First-principles data

HSE06 ΔSCF on r2SCAN geometries gives the O atom (of those within 4 Å) whose 1s level changes most at interstitial H (charge -1) in amorphous multicomponent oxide with In, Ga and Zn cations in a mole ratio of 1:3:2 (remark: not checked against measurements; a learned potential made the glass; some sites aren't minima in HSE06; some sites include a lasting rearrangement of the glass; most sites probably have a lower form) a 1σ width of the O 1s core-level shift (CLS) distribution for 31 sites of 0.44 eV.